Calculated properties

HSE06 predicts that electrons in Nd₂O₂(O₂) (space group #12) has a highest power factor over relaxation time (600 K) of 24 ×10¹⁰ W/(m K² s) and a highest power factor over relaxation time (900 K) of 43 ×10¹⁰ W/(m K² s).
r²SCAN+SOC predicts that holes in Hg₅Te₄Se (space group #160) (remark: The undoped crystal's own electrons and holes change the coefficient by 10 μV/K or more up to 10¹⁹ per cm³ at 300 K, up to 10²⁰ at 600 K and up to 10²⁰ at 900 K, and the second set's often at heavier doping and lower temperature too. Those values, of which some even have their sign reversed, hang on the overlap, and on giving electrons and holes the same relaxation time. r2SCAN can close a real gap. HSE06 gives these bands no gap) has a highest power factor over relaxation time (300 K) of 3.3 ×10¹⁰ W/(m K² s), a highest power factor over relaxation time (600 K) of 9.6 ×10¹⁰ W/(m K² s) and a highest power factor over relaxation time (900 K) of 19 ×10¹⁰ W/(m K² s).
r²SCAN+SOC predicts that electrons in KLaFe(CN)₆ (space group #163) (remark: The electrons are so heavy that they may hop rather than move in bands, which the calculation assumes) has a highest power factor over relaxation time (300 K) of 0.69 ×10¹⁰ W/(m K² s), a highest power factor over relaxation time (600 K) of 0.48 ×10¹⁰ W/(m K² s) and a highest power factor over relaxation time (900 K) of 0.52 ×10¹⁰ W/(m K² s).
HSE06+SOC gives holes in (NH4)2NaInF6 (space group Fm-3m) (remark: The holes are so heavy that they may hop rather than move in bands, which the calculation assumes) a highest power factor over relaxation time (300 K) of 20 ×10¹⁰ W/(m K² s).
HSE06+SOC predicts that holes in BaAl₂O(BO₃)₂ (space group #155) (remark: The holes are so heavy that they may hop rather than move in bands, which the calculation assumes) has a highest power factor over relaxation time (300 K) of 16 ×10¹⁰ W/(m K² s), a highest power factor over relaxation time (600 K) of 16 ×10¹⁰ W/(m K² s) and a highest power factor over relaxation time (900 K) of 16 ×10¹⁰ W/(m K² s).
r²SCAN+SOC predicts that holes in skippenite (Bi₂TeSe₂) (remark: The undoped crystal's own electrons and holes change the coefficient by 10 μV/K or more up to 10¹⁹ per cm³ at 300 K, up to 10²⁰ at 600 K and up to 10²⁰ at 900 K, and the second set's often at heavier doping and lower temperature too. Those values, of which some even have their sign reversed, hang on the gap, and on giving electrons and holes the same relaxation time. r2SCAN usually makes a gap too narrow. HSE06 gives these bands a gap of 0.19 eV) has a highest power factor over relaxation time (600 K) of 53 ×10¹⁰ W/(m K² s).
r²SCAN+SOC gives electrons in 4H-GaSe a highest power factor over relaxation time (with a coefficient of at least 100 microvolt per K, 300 K) of 17 ×10¹⁰ W/(m K² s).
HSE06+SOC gives holes in Ba₂Ge (space group #62) a highest power factor over relaxation time (300 K) of 9.4 ×10¹⁰ W/(m K² s), a highest power factor over relaxation time (600 K) of 22 ×10¹⁰ W/(m K² s) and a highest power factor over relaxation time (900 K) of 32 ×10¹⁰ W/(m K² s).
HSE06+SOC gives holes in AgSeF₅ (space group #9) (remark: The holes are so heavy that they may hop rather than move in bands, which the calculation assumes) a highest power factor over relaxation time (300 K) of 8.3 ×10¹⁰ W/(m K² s), a highest power factor over relaxation time (600 K) of 8.2 ×10¹⁰ W/(m K² s) and a highest power factor over relaxation time (900 K) of 7.1 ×10¹⁰ W/(m K² s).
r²SCAN+SOC predicts that holes in MgSb₄Te₇ (space group #164) (remark: The undoped crystal's own electrons and holes change the coefficient by 10 μV/K or more up to 10¹⁸ per cm³ at 300 K, up to 10¹⁹ at 600 K and up to 10²⁰ at 900 K, and the second set's often at heavier doping and lower temperature too. Those values, of which some even have their sign reversed, hang on the gap, and on giving electrons and holes the same relaxation time. r2SCAN can close a real gap. HSE06 gives these bands a gap of 0.12 eV) has a highest power factor over relaxation time (300 K) of 2.7 ×10¹⁰ W/(m K² s), a highest power factor over relaxation time (600 K) of 7.5 ×10¹⁰ W/(m K² s) and a highest power factor over relaxation time (900 K) of 19 ×10¹⁰ W/(m K² s).
r²SCAN+SOC predicts that holes in ZnMoO4 (space group P-1) (remark: The holes are so heavy that they may hop rather than move in bands, which the calculation assumes) has a highest power factor over relaxation time (300 K) of 3.6 ×10¹⁰ W/(m K² s), a highest power factor over relaxation time (600 K) of 4.1 ×10¹⁰ W/(m K² s) and a highest power factor over relaxation time (900 K) of 4.6 ×10¹⁰ W/(m K² s).
r²SCAN+SOC gives holes in 6H-ZnS (space group #186) a highest power factor over relaxation time (300 K) of 9.1 ×10¹⁰ W/(m K² s).